{"formula": "LiMgPt4", "sg": "P-6", "case": "Mg_Pt (q = 0) (next to 2 Li, 2 Mg and 8 Pt), pure-element reservoirs, 36-atom supercell", "xc": "DFT (PBE)", "remark": "doubtful: it includes the strain energy of another functional's geometry", "formation enthalpy [eV]": -0.35}
{"formula": "D019 yttrium trialuminide", "case": "Al_Y (q = 0), Y-rich case, periodic cell with 24 atoms", "xc": "rev-vdW-DF2", "remark": "doubtful: it includes the strain energy of another functional's geometry", "formation enthalpy [eV]": 3.14}